First-principles data

## CuFeIBr3 [P1, No. 1]
r2SCAN+U+rVV10 results
shortest Fe–Br bond length: 2.38 angstrom
shortest Cu–Br bond length: 2.43 angstrom
shortest Cu–I bond length: 2.55 angstrom

## aluminum tantalum tungsten oxide AlTaW2O8 [P2/c, No. 13]
r2SCAN+U results
maximum spin moment within an atomic sphere: 0.89 Bohr magnetons
energy of the lowest competing magnetic order relative to the lowest altermagnetic order: -89 meV per magnetic atom

## Hf2Pt3Ag [P4mm]
r2SCAN meta-GGA results
Hf 5d electron count per atom (filled states): 2.9
Hf 5d-band center vs. EF (occupied states): -3.01 eV
Pt 5d electron count per atom (filled states): 9.0
Pt 5d-band center vs. EF (occupied states): -3.29 eV
Ag 4d electron count per atom (filled states): 9.7
Ag 4d-band center vs. EF (occupied states): -5.22 eV

## magnesium cadmium zinc telluride MgCd2ZnTe4 [I-4, No. 82]
r2SCAN+rVV10 results
shear modulus: 15.6 GPa
modulus of elasticity: 41.7 GPa
negative ratio of transverse to axial strain: 0.34
density: 5.26 g cm⁻³
inverse volume compressibility: 43.6 GPa
A^U: 0.86

## indium chromium oxide In3CrO6 [R-3, No. 148]
r2SCAN+U results
In 5s electron count per atom (filled states): 0.6
occupied In 5s band center relative to the valence band maximum: -5.26 eV
In 5p electron count per atom (filled states): 0.7
occupied In 5p band center relative to the valence band maximum: -3.56 eV
Cr 3d electron count per atom (filled states): 4.0
occupied Cr 3d band center relative to the valence band maximum: -1.65 eV

## barium lead arsenide BaPb2As2 [R-3m, No. 166]
r2SCAN+rVV10 results
volume per atom: 32 A^3/atom

## intermetallic PuGa6 [P4/nbm, No. 125]
r2SCAN meta-GGA results
DOS at the Fermi level (SOC included): 0.47 per eV per atom

## NbPdTe5 [Pnma]
r2SCAN+rVV10 results
Te 5p electron count per atom (filled states): 4.1
Te 5p-band center vs. EF (occupied states): -3.13 eV

## yttrium nickel fluoride YNiF5 [C2/c, No. 15]
r2SCAN+U results
shear modulus: 39.0 GPa
modulus of elasticity: 104 GPa
negative ratio of transverse to axial strain: 0.33
density: 4.03 g cm⁻³
inverse volume compressibility: 99.5 GPa
A^U: 3.4

## rubidium praseodymium actinium telluride Rb3Pr2AcTe6 [C2/m, No. 12]
r2SCAN+rVV10 results
energy separation ΔE to the next valence band: 0.00 eV

## samarium chromium boride SmCr2B6 [Immm, No. 71]
r2SCAN meta-GGA results
intraband plasma frequency: 2.97 eV
vF,rms: 3.09 ×10⁵ m/s
λ × ρ0: 18.7 ×10⁻¹⁶ Ω m²
minimum unscreened plasma frequency: 2.64 eV
max. plasma freq.: 3.43 eV
product of bulk resistivity and mean free path (ρ0λ) along the optimal axis: 14.5 ×10⁻¹⁶ Ω m²

## ordered Mg0.5Zn0.5S [R3m, No. 160]
r2SCAN meta-GGA results
unsigned quadrupole coupling constant (QCC) of Zn: 1.54 MHz
maximum zinc nuclear quadrupole resonance (NQR) frequency: 0.462 MHz

## intermetallic Ni5Zn [P-62m, No. 189]
r2SCAN meta-GGA results
volume per atom: 11 A^3/atom

## potassium zinc molybdenum oxide K2Zn2Mo3O12 [P21/c, No. 14]
r2SCAN meta-GGA results
volume per atom: 16 A^3/atom

## barium lead sulfide Ba5PbS6 [C2/m, No. 12]
r2SCAN+rVV10 results
shear modulus: 26.3 GPa
modulus of elasticity: 66.9 GPa
negative ratio of transverse to axial strain: 0.27
density: 4.77 g cm⁻³
inverse volume compressibility: 48.4 GPa
A^U: 1.2

## thallium cerium iron selenide Tl3Ce3FeSe8 [R-3m, No. 166]
r2SCAN+rVV10 results
electric field gradient Vzz at Tl: -7.81 ×10²¹ V/m²
(Vxx − Vyy)/Vzz at the Tl site: 0.08
electric field gradient Vzz at Fe: -0.19 ×10²¹ V/m²
(Vxx − Vyy)/Vzz at the Fe site: 0.00

## Ba2LuO4 [I4/mmm]
r2SCAN meta-GGA results
net spin moment: 0.1 μB/atom

## full-Heusler Pd2MnGe
r2SCAN meta-GGA results
spectral position of the reflectivity minimum: 500 nm
reflectance at the dip minimum: 30 %

## lanthanum zirconium niobium nitride LaZrNbN3 [P21/m, No. 11]
HSE06 hybrid DFT results
theoretical band gap: 0.0 eV

## C8H16Cl2N4O2 [P21, No. 4]
r2SCAN + spin-orbit coupling results
spin splitting of the valence band: 1 meV
spin splitting ΔCB: 0.00 meV

## Pb5Ge3O11 [P-6, No. 174]
r2SCAN meta-GGA results
effective mass of electrons in the (001) plane: 4.3 m_e

## intermetallic NiPdPt2 [R-3m, No. 166]
r2SCAN meta-GGA results
bare conduction-electron plasma energy Ep: 6.93 eV
lowest bare plasma energy over all polarisations: 4.46 eV
quasi-static Q_LSPR (−ε1/ε2) at 633 nm: 0.70
solar absorptance αs (opaque): 25 %
T_vis of a 10 nm film: 20 %
width of the hyperbolic region: 0.00 eV

## intermetallic Fe3Pt4Zn [Pmmm, No. 47]
r2SCAN meta-GGA results
ρλ along the worst axis: 27.0 ×10⁻¹⁶ Ω m²

## intermetallic La2Fe2In [Immm, No. 71]
r2SCAN meta-GGA results
electric field gradient Vzz at La: 7.30 ×10²¹ V/m²
(Vxx − Vyy)/Vzz at the La site: 0.45
unsigned quadrupole coupling constant (QCC) of La: 36.4 MHz
maximum lanthanum nuclear quadrupole resonance (NQR) frequency: 7.63 MHz
electric field gradient Vzz at Fe: -3.62 ×10²¹ V/m²
(Vxx − Vyy)/Vzz at the Fe site: 0.61

## MnCoCuGa [F-43m]
r2SCAN meta-GGA results
intensity reflection coefficient at 450 nm: 32 %
intensity reflection coefficient at 550 nm: 57 %
intensity reflection coefficient at 633 nm: 54 %
intensity reflection coefficient at 650 nm: 55 %

## InSb2S4Cl [C2/m, No. 12]
r2SCAN+rVV10 results
K0: 35 GPa

## La8Ge5As [I-4, No. 82]
r2SCAN meta-GGA results
⟨V_Bader⟩(La): 24.9 Å^3
⟨V_Bader⟩(Ge): 35.4 Å^3
⟨V_Bader⟩(As): 34.7 Å^3

## gold gallium selenide AuGa2Se4 [P-42m, No. 111]
r2SCAN+rVV10 results
intraband plasma frequency: 2.65 eV
vF,rms: 3.63 ×10⁵ m/s
λ × ρ0: 26.7 ×10⁻¹⁶ Ω m²
minimum unscreened plasma frequency: 1.24 eV
max. plasma freq.: 3.13 eV
product of bulk resistivity and mean free path (ρ0λ) along the optimal axis: 20.0 ×10⁻¹⁶ Ω m²

## potassium sodium thorium oxide K2Na2ThO4 [C2/m, No. 12]
r2SCAN meta-GGA results
E_above_hull: 11 meV per atom
E_coh: 4.67 eV/atom
density: 4.17 g cm⁻³
formation energy with SOC: -2.317 eV/atom

## strontium zinc iridium oxide Sr2ZnIrO6 [I4/m, No. 87]
r2SCAN meta-GGA results
elastic constant C11: 235 GPa
elastic constant C12: 87.5 GPa
elastic constant C13: 125 GPa
elastic constant C33: 204 GPa
elastic constant C44: 27.5 GPa
elastic constant C66: 52.0 GPa

## K3La(PO4)2 [P21/m, No. 11]
r2SCAN meta-GGA results
E_above_hull: 0.0 meV per atom
E_coh: 5.40 eV/atom
density: 3.62 g cm⁻³

## BaZnBe2F8 [C2/m]
r2SCAN meta-GGA results
volume per atom: 13 A^3/atom